Simulation summary

F interstitial in amorphous In-Ga-Zn-O (In:Ga:Zn = 2:1:1), fluoride site at q = -1, F–In bond lengths 2.11 and 2.30 Å, Fermi level at the CBM, referenced to ½F$_2$
functional: r2SCAN
remark: a learned potential made the glass; not checked against measurements; one site in one model; includes a lasting rearrangement of the glass
charged-state formation energy (q = -1): -3.12 eV

gaseous SiMe3(StBu), name: (tert-butanethiolato)trimethylsilane
functional: binary-encounter-Bethe (BEB) theory on Hartree-Fock orbitals with an ωB97M-V threshold
remark: not checked against measurements
peak total electron-impact ionisation cross-section: 26.0 Å²
electron energy at the ionization cross section maximum: 71 eV

bare AlN (10$\bar{1}$0) substrate, surface Al atom (bonded to 3 N, and to C of the adsorbate; 0.1 Å below the adsorbate-free surface's top heavy atom) beside reacted SiMe4 (split into C3H9Si (on Al and N) and CH3 (on Al)), θ = 1.08 nm⁻²
functional: HSE06 ΔSCF on r2SCAN+rVV10 geometries
remark: its lab check passed, but had no case like this; its calibration, in a metal, may not carry over; other products may be lower
Al 2p3/2 XPS peak position on a binding-energy scale zeroed at the adsorbate-free surface's vacuum level and calibrated with one measured line: 78.15 eV

tetragonal Ru$_2$Al$_3$ (space group I4/mmm, #139), N interstitial migration, highest saddle point along the three-dimensional migration path, N adjacent to 2 Ru and 2 Al
functional: r2SCAN
vibrational quantum of N for the lower of two modes orthogonal to the reaction coordinate (rigid host): 58 meV
higher vibrational energy ħω of N perpendicular to the migration path (host atoms fixed): 99 meV

β-Si$_3$N$_4$, (Si$_\text{N}$–Si$_\text{N}$) defect complex, charge 0, on the N site with 3 Si at 1.73 Å, atom: N with 3 Si at 1.76 Å, 3.1 Å from the defect
functional: r2SCAN ΔSCF
remark: such values missed their lab check
N 1s XPS chemical shift vs. the equivalent site in the defect-free crystal: 0.34 eV
N 1s core-level shift with respect to the site-averaged pristine bulk value: 0.04 eV
initial-state contribution to the N 1s core-level shift relative to the same site in the perfect crystal: 0.56 eV
final-state contribution to the N 1s core-level shift relative to the same site in the perfect crystal: -0.22 eV

H interstitial in amorphous In-Ga-Zn-O (In:Ga:Zn = 1:3:6), average over samples
functional: HISS
remark: a learned potential made the glass; the activation energy is too high, to judge by measurements
percolation threshold energy for long-range hopping above the most stable site, charge state +1: 1.39 eV

organosilicate glass (SiCOH) with one methyl group to each Si (modelled as Si22C22O33H66), reaction Si-O + NH3 → Si-NH2 + H-O of one molecule with one Si-O bond, at one 1.63 Å bond picked as typical, with the attacked Si bonded to 3 O and 1 C, and the leaving O to 2 Si at an angle of 133° to the bond, in the product
functional: r2SCAN+rVV10
remark: the glass is a bond-switching model
separation between the Si under attack and the departing O: 3.22 Å
internuclear distance r between the attacked silicon and the nitrogen of the attacking molecule: 1.70 Å
separation of the migrating hydrogen from the molecule-derived nitrogen: 3.08 Å
distance between the leaving-group oxygen and the transferring hydrogen: 0.97 Å

clean Si-Co-Si trilayer-terminated CoSi$_2$(111), Mo atom (in Cl3Mo; bonded to 3 Cl, and to 4 Si and 3 Co of the surface) of reacted MoCl5 (split into Cl3Mo (on Co and Si), Cl (on Co and Si) and Cl (on Si)), θ = 0.91 nm⁻²
functional: r2SCAN on r2SCAN+rVV10 geometries
remark: other products may be lower
Bader effective charge of molybdenum in the ground state: 0.61 e
Bader charge on Mo in the core-hole state, including the charge of the hole: 0.06 e
core-hole-induced increase in the adsorbate's Bader electron count (overestimates CT): 1.48

monoclinic HfO2 (space group P21/c), Ru on Hf's site, charge 0, spin 1, about C1 symmetry, nucleus: O with 3 Hf at 2.15 to 2.28 Å and 1 Ru at 2.19 Å, 2.19 Å from the atom with the most spin
functional: HSE06
p-orbital spin population in the atom's PAW sphere: 0.013 electrons

bare Mo(110) slab, Mo(CO)6 adsorbed on a full inhibitor layer of methanethiol (bound by MeSH → CH3S* + ½ H2; 7.8 per nm²), A = 1.54 nm² per cell
functional: r2SCAN+rVV10
remark: not checked against measurements
energy change on adsorption of the intact molecule (negative if bound): -0.46 eV

amorphous InGaZnO_x (In/Ga/Zn molar ratio 2/1/3), In atom (neighbours O at 2.04, 2.06, 2.07 and 2.08 Å; nearest metal In at 3.31 Å; 2.78 Å from the defect) at an O vacancy (charge +1; the missing O was bonded to 2 In, 1 Ga and 1 Zn; nearest metals In at 1.9 Å, Zn at 2.2 Å, Ga at 2.3 Å, In at 2.8 Å and Zn at 3.7 Å)
functional: HSE06 on r2SCAN geometries
remark: not checked against measurements; a learned potential made the glass; this method's Ga and In couplings were 30 to 70% too small in two measured radicals; the isotropic part lacks core polarization; this form is never the stable one in HSE06
isotropic hyperfine parameter a for In-115: 71.9 MHz
smallest-magnitude principal value of the ¹¹⁵In hyperfine tensor: 67.5 MHz
intermediate-magnitude principal value of the ¹¹⁵In hyperfine tensor: 68.4 MHz
largest-magnitude principal value of the ¹¹⁵In hyperfine tensor: 79.9 MHz

the reaction Ir(cyclo[C(CHCH3)CHCHCHCH])(cod)* → Ir(cod)* + cyclo[C(CHCH3)CHCHCHCH]* on Al/Ir-terminated IrAl(110), cod: 1,5-cyclooctadiene
functional: optB88-vdW//rev-vdW-DF2
remark: the same calculation in rev-vdW-DF2 missed its lab check
forward activation barrier from the adsorbed reactant: 0.08 eV

wurtzite GaN (space group P6$_3$mc, #186), Ni$_\text{Ga}$, charge -1, spin 1, about C1 symmetry, nucleus: N with 3 Ga at 1.90 to 1.92 Å and 1 Ni at 2.01 Å, 2.01 Å from the atom with the most spin, the lower in isotropic coupling's size of 2 such
functional: PBEsol on HSE06 geometries
isotropic hyperfine parameter A$_{iso}$ of ¹⁴N: 6.93 MHz
b(¹⁴N) in A∥ = a + 2b: 2.42 MHz
C$_Q$(¹⁴N): -0.67 MHz
net unpaired spin inside the atomic Voronoi polyhedron: 0.110 electrons

amorphous AlOF, top Al atom (originally bonded to 4 F and 2 O) carrying 3 Me2amd (the surface has 3 F fewer; Me2amd = N,N'-dimethylacetamidinate), in a rebuilt form of the surface, 1.39 nm² cell
functional: r2SCAN+rVV10
remark: a state may be metastable; one site of one small amorphous model
Bader partial charge on the aluminum atom: 2.57 e
total Bader charge of the ligands: -2.44 e
Δz of the Al atom (positive outward): 3.16 Å
minimum Al-surface bond length: 1.90 Å
number of remaining Al–surface bonds: 2

gaseous Ta(SiH3)F4, name: tetrafluoro(silyl)tantalum
functional: PBE0-D3(BJ)//ωB97X-D3(BJ)
remark: not checked against measurements
IP_vert: 10.53 eV
IP_ad (cation rearranges during geometry optimization): 8.50 eV
vertical EA: 0.85 eV
EA (adiabatic): 1.45 eV
VDE (anion): 2.16 eV

Mo2C (space group Pbcn), dissolved W, rich limits set by the pure elements or spontaneous vacancies, ignoring other compounds
functional: PBEsol on r2SCAN geometries
remark: not checked against measurements; this route is in doubt
equilibrium E$_a$ for interstitial diffusion from the ground-state site, Mo-rich: 7.01 eV
equilibrium E$_a$ for interstitial diffusion from the ground-state site, C-rich: 7.31 eV

breakdown of CHCHC already adsorbed on rhodium (211) into CHC* and CH*
functional: optB88-vdW//rev-vdW-DF2
remark: not checked against measurements
ΔE$_{rxn}$ (species adsorbed separately): -0.24 eV

Pca2₁ Hf$_{0.5}$Zr$_{0.5}$O$_2$ with 6.25% Y on cation sites, compensated by vacancies on 1.56% of O sites, (001) film, -2% biaxial strain, Hf$_{15}$Zr$_{15}$Y$_2$O$_{63}$ SQS cell, single domain, axis 1 = long axis, axis 3 ∥ P (fluorite reference)
functional: PBEsol
remark: not checked against measurements
piezoelectric coefficient e$_{33}$: -0.79 C/m2
piezoelectric coefficient e$_{31}$: -0.51 C/m2
piezoelectric coefficient e$_{32}$: -1.58 C/m2
piezoelectric coefficient e$_{15}$: 0.02 C/m2
piezoelectric coefficient e$_{24}$: 0.83 C/m2

wz-Al$_{0.67}$Sc$_{0.33}$N with a cation-site B concentration of 8.33%, (0001) thin film under +1% biaxial strain, one quasirandom Al$_{28}$Sc$_{16}$B$_4$N$_{48}$ supercell
functional: r2SCAN+rVV10
Bader charge of Al (average): 2.49 e
Bader charge of Sc (average): 1.89 e
Bader charge of B (average): 2.24 e
Bader charge of N (average): -2.27 e

aqueous cleavage of the Si-N bond of Si(NH2)2(OH)-NHSiH3 (a cluster model of silicon nitride) by water (helped by NH4⁺), 3 added explicit waters, c(etchant) = 1 mol/L, along the associative path
functional: B3LYP-D4/C-PCM
remark: this method missed its lab check; ωB97M-V's Si-N barriers are far below those from measured etch rates
ΔG(lower → upper point) at T = 25 °C using the barrier-determining pair from ωB97M-V: 48.9 kJ/mol

gas-phase reaction SiH3(NiPr2) → SiH3(NHiPr) + propene
functional: ωB97M(2)//PBE0-D3(BJ)
remark: not checked against measurements
ΔH^‡(298 K), single step: 286.7 kJ/mol

otherwise clean Si(001)-2×1, reaction AsH* → As* + H* (decomposition of an adsorbed fragment; the group's H moves to a surface Si atom that is two bonds from its site) bridging the two atoms of one dimer (Si and Si), 2.36 nm² cell
functional: RPBE//r2SCAN+rVV10
remark: r2SCAN+rVV10 missed its lab check on barriers; a spin crossing wasn't calculated; the path was followed in a higher electronic state
activation energy: 0.73 eV

CHCHCH adsorbed on Si-terminated TaSi2(10-12)
functional: rev-vdW-DF2
q$_{ads}$ (Bader): -1.81 e
adsorption-induced work function change at a coverage of one adsorbate per 1.53 nm²: -0.27 eV
highest harmonic vibrational frequency of the adsorbate: 3022 cm⁻¹

amorphous InGaZnO$_4$, O vacancy (charge +1; the missing O was bonded to 2 In, 1 Ga and 1 Zn; nearest metals In at 2.0 Å, Zn at 2.2 Å, Ga at 2.3 Å, In at 2.8 Å and Zn at 3.2 Å)
functional: HSE06 on r2SCAN geometries
remark: not checked against measurements; a learned potential made the glass; it may ionize in a larger cell; this form is never the stable one in HSE06
standard deviation σ of the entire In, Ga and H hyperfine pattern in ESR: 343.5 mT
standard deviation of the full EPR spectrum due to In, Ga and H hyperfine splittings excluding the largest-contributing nucleus: 11.3 mT
normalized participation ratio of the spin density (~170-atom cell): 0.041